Calculated properties

At the DD-PBE0 level, oxygen interstitial in melt-quenched amorphous InGaZnO4 (270 K/ps) (at a site where it rests at charge 0 as a peroxide ion, with O bonded to Ga at 1.95 Å, Zn at 2.02 Å, and O bonded to Zn at 1.95 Å, In at 2.15 Å, Fermi level at the conduction band minimum, against ½O2) (remark: a learned potential made the glass; not checked against measurements, and a related check on crystals missed; one site in one model) shows a formation energy of the defect in the 0 charge state of 0.63 eV and a formation energy of the defect in the -2 charge state of -2.17 eV.

According to DFT-HSE06, a vacancy of Ge next to a vacancy of O in rutile GeO2 (space group P42/mnm) (charge -1, spin 1/2, about Cs symmetry) has a spin population summed over all Ge atoms of -0.02 electrons and a spin population summed over all O atoms of 1.02 electrons.

According to HSE06 (partly with r2SCAN force constants) + T-matrix and Boltzmann transport, a chromium-on-aluminum substitution in w-AlN (q = +1, S = 2/2, n_def = 1×10²⁰ cm⁻³, without phonon–carrier scattering, orientational average) (remark: the same calculation in r2SCAN missed its lab check on dopants that give free carriers; the defect's scattering is probably a little low; leaves out scattering by the defect's spin or reorientation) has a κ_lat at room temperature with boundary scattering (L = 20 nm) of 31.1 W/(m K), a κ_lat at room temperature with boundary scattering (L = 100 nm) of 70.1 W/(m K) and a κ_lat at room temperature with boundary scattering (L = 1000 nm) of 131 W/(m K).

According to r2SCAN+rVV10//rev-vdW-DF2, the reaction cyclo[C(CH2CH3)(O)CHCHCHCHCH]* → PhEt* + O* on Ru(0001) (PhEt: ethylbenzene) (remark: the same calculation in rev-vdW-DF2 missed its lab check) has an activation energy (Ea) relative to the adsorbed reactant state of 0.36 eV.

At the scalar-relativistic r2SCAN level, a pair of neutral As and Ru atoms in vacuum (lowest electronic state found, classical scattering, repulsive part of the potential, vs. center-of-mass energy) (remark: not checked against measurements) shows a transport cross section at 100 eV of 4.38 Å², a transport cross section at 300 eV of 2.82 Å², a transport cross section at 1000 eV of 1.52 Å² and a transport cross section at 3000 eV of 0.816 Å².

At the rev-vdW-DF2//r2SCAN+rVV10 level, the reaction SiH2* → SiH* + H* (decomposition of an adsorbed fragment; the group's H moves to a surface Si atom that is two bonds from its site) bridging the two atoms of one dimer (Si and Si) on otherwise bare Si(001)-2×1 with one Ge atom in the nearest like top site that isn't bonded to the site (slab model with a 2.36 nm² lateral cell) (remark: r2SCAN+rVV10 missed its lab check on barriers; the path was followed in a higher electronic state) shows a ΔE‡ of 1.01 eV and a reverse activation energy of 0.84 eV.

At the transition-state theory on HSE06-D3(BJ)//r2SCAN+rVV10 level, the reaction Si2H6(g) → SiH3* + SiH3* (dissociative adsorption) at neighbouring atoms of two dimers in one row (bare Si and bare Si) on 2×1-reconstructed Si(001), otherwise H-terminated (slab model with a 2.36 nm² lateral cell) (remark: r2SCAN+rVV10 missed its lab check on barriers) shows a log10 of the rate coefficient in s⁻¹ for crossing the barrier out of the adsorbed state at 800 °C of 10.3 and a log10 of the rate coefficient in s⁻¹ for crossing the barrier out of the adsorbed state at 1000 °C of 10.5.

According to transition-state theory on rev-vdW-DF2//r2SCAN+rVV10, the reaction [C4H9S]* + Ru(EtCp)2 → EtCp* + [C4H9S]Ru(EtCp) (Ru(EtCp)2 = bis(ethylcyclopentadienyl)ruthenium) at a full inhibitor layer of butanethiol (bound by BuSH + OH* → C4H9S* + H2O; 3.1 per nm²), less one molecule per cell, on amorphous Ta2O5 with 4.7 OH per nm² (1.27 nm² cell, gas at 10 Pa) (remark: not checked against measurements; from a constrained structure, not a true saddle; one patch of a glass that a learned potential made; the products lie above the transition state; the slab has a lower form; with estimated vibrations) has a log10 of the rate constant from the adsorbed state in s⁻¹ at 250 °C of -10.6.

At the ωB97M-V//ωB97X-D3(BJ) level, the gas-phase dissociative ionization e⁻ + HfCl(OMe)3 → HfCl(OMe)2⁺ + OCH3 + 2 e⁻ (remark: not checked against measurements) shows a reaction threshold energy from thermochemistry at 0 K of 11.64 eV.

According to HSE06+D3(BJ), an O vacancy near the interface of a-HfO2 on ML WSe2 (z = 3.5 Å into a-HfO2 (z = 0 at interface 2), bonding neighbors: 4 Hf) (remark: one site in one model; not converged with the cell's size; a lower structure may be missing; this method missed its lab check) has a U_eff = E(q+1) + E(q−1) − 2E(q) at q = +1 of -0.74 eV.

At the ωB97M-V//ωB97X-D3(BJ) level, CO loss from the weakly bound gas-phase complex Ni(CO)2(OH2)⁻ to give Ni(CO)(OH2)⁻ (remark: not checked against measurements; the double hybrid and the other functionals disagree) shows an E_diss at 0 K of 1.36 eV.

According to DFT-r2SCAN, monoclinic (P21/c) HfO2 with Ti on 6.25% of the cation sites (clamped to the polar phase's (111) plane at +1% biaxial strain, in its own lowest orientation, one quasi-random Hf30Ti2O64 cell) (remark: not checked against measurements; the monoclinic phase is strongly distorted) has a relative energy with respect to the ferroelectric Pca2_1 film of 16.2 meV per formula unit.

At the rev-vdW-DF2 level, AlH3(N(CH3)3) adsorbed on Ir(111) (remark: this method missed its lab check on binding energies) shows an adsorption Gibbs free energy ΔG_ads(T, p) at T = 200 °C and p = 10 Pa, harmonic approximation of -3.14 eV, an adsorption Gibbs free energy ΔG_ads(T, p) at T = 300 °C and p = 10 Pa, harmonic approximation of -2.87 eV and an adsorption Gibbs free energy ΔG_ads(T, p) at T = 400 °C and p = 10 Pa, harmonic approximation of -2.61 eV.

According to HSE06 (relaxed in HSE06), self-trapped holes (a peroxide at charge +2) in amorphous In-Ga oxide (In:Ga = 3:1) (on atoms within a few Å of an O site at the top of the valence band, originally bonded to Ga at 1.90 Å, In at 2.13 Å, In at 2.18 Å, Fermi level at the conduction band minimum, against the perfect film) (remark: a learned potential made the glass; not checked against measurements, and a related check on crystals missed; one site in one model; includes a lasting rearrangement of the glass) has a formation energy of the defect in the +2 charge state of 2.31 eV.

At the LAK on r2SCAN geometries level, an O atom (bonded to 1 Ga and 2 Zn at 1.82 to 1.95 Å) in amorphous mixed oxide of indium, gallium and zinc in the atomic proportions 5:1:6 (non-defective cell, melt-quench realization 3) (remark: such values missed their lab check; a learned potential made the glass) shows a ¹⁷O quadrupolar coupling constant C_Q of 3.20 MHz.

According to DFT-PBEsol, a rhodium self-interstitial in Rh2Si (rhodium silicide) (space group Pnma) (remark: the same calculation in r2SCAN missed its lab check on diffusion in compounds) has an Em (∥ a) of 0.53 eV, an activation energy for diffusion along a (formation + migration), stoichiometric crystal at 300 °C of 4.85 eV, an activation energy for migration along [010] of 0.31 eV, a total diffusion barrier along the b axis including defect formation, at stoichiometry and 300 °C of 4.63 eV, an Em along c of 0.58 eV and a defect formation energy plus migration barrier along the c axis, stoichiometric crystal at 300 °C of 4.90 eV.